First-principles data

According to r2SCAN meta-GGA, ordered Sr0.75Ca0.25O [Cmmm] has a mean electronic dielectric constant ε∞ of 3.529 and a n_avg (long-wavelength limit, mean over directions) of 1.879.

According to DFT (PBEsol), ordered Mg0.2Zn0.8S0.6Te0.4 [Imm2] (under uniaxial strain of +1% in the [100] direction) (remark: doubtful) has a mean electronic dielectric constant ε∞ of 6.858 and a n_avg (long-wavelength limit, mean over directions) of 2.619.

At the r2SCAN meta-GGA level, ordered Zn0.4Cd0.6S0.6Se0.4 [R3m] (remark: doubtful) shows a mean electronic dielectric constant ε∞ of 6.001 and a n_avg (long-wavelength limit, mean over directions) of 2.450.

According to PBEsol+U, BaZnOTe [P63mc] has a mean electronic dielectric constant ε∞ of 6.052, a n_avg (long-wavelength limit, mean over directions) of 2.460 and an optical birefringence (extraordinary minus ordinary) of -0.354.

At the r2SCAN meta-GGA level, CsRbTl2Hg2S4 [P2] (+1% biaxial strain in the (001) plane) shows a mean electronic dielectric constant ε∞ of 4.560 and a n_avg (long-wavelength limit, mean over directions) of 2.135.

At the r2SCAN+D3(BJ) level, ordered Rb0.8K0.2H [R-3m] shows a mean electronic dielectric constant ε∞ of 2.632, a n_avg (long-wavelength limit, mean over directions) of 1.622 and an optical birefringence (extraordinary minus ordinary) of 0.001.

According to r2SCAN+D3(BJ), SrBaNBr [R-3m] has a mean electronic dielectric constant ε∞ of 4.800 and a n_avg (long-wavelength limit, mean over directions) of 2.191.

At the PBEsol+D3(BJ) level, KLiO [Cmce] shows a mean electronic dielectric constant ε∞ of 3.095 and a n_avg (long-wavelength limit, mean over directions) of 1.759.

According to r2SCAN meta-GGA, TiPd2O6 [P-31m] (in the ZrPd2O6 lattice) (remark: doubtful) has a mean electronic dielectric constant ε∞ of 13.24 and a n_avg (long-wavelength limit, mean over directions) of 3.638.

At the DFT-LDA level, Cs2Sn2O3 [R-3m] (remark: doubtful) shows a mean electronic dielectric constant ε∞ of 5.386 and a n_avg (long-wavelength limit, mean over directions) of 2.321.

At the DFT-LDA level, RbK2OCl [P4/mbm] (remark: doubtful) shows a mean electronic dielectric constant ε∞ of 3.038 and a n_avg (long-wavelength limit, mean over directions) of 1.743.

According to DFT (PBEsol), AlB2PAs2 [Imm2] (remark: doubtful) has a mean electronic dielectric constant ε∞ of 10.66, an average lattice thermal conductivity at 300 K of 92.47 W/m-K, a κl,avg (300 K, no isotope scattering) of 93.28 W/m-K and a n_avg (long-wavelength limit, mean over directions) of 3.264.

At the DFT (PBEsol) level, ordered Sr0.5Ca1.5CdO3 [C2] shows a mean electronic dielectric constant ε∞ of 4.568 and a n_avg (long-wavelength limit, mean over directions) of 2.137.

At the DFT (PBEsol) level, BaCa2PBi [P4mm] (remark: doubtful) shows a mean electronic dielectric constant ε∞ of 8.585 and a n_avg (long-wavelength limit, mean over directions) of 2.930.

According to DFT (PBEsol), CdIn2SnO6 [R3] (under uniaxial strain of +3% in the [1-100] direction) (remark: doubtful) has a mean electronic dielectric constant ε∞ of 5.238 and a n_avg (long-wavelength limit, mean over directions) of 2.289.

According to DFT-LDA, CsRbTlInO4 [P2/m] has a mean electronic dielectric constant ε∞ of 4.883 and a n_avg (long-wavelength limit, mean over directions) of 2.210.